Computed values

Cs2TeCl4I2 (space group #139), P = 4.5 GPa / r2SCAN / lattice constant a 7.546 Å / lattice constant c 9.782 Å / density 4.705 g/cm³ / mean distance to the nearest neighbour 2.846 Å / shortest distance from I to its first shell of neighbours 2.868 Å / longest distance from I to its first shell of neighbours 2.868 Å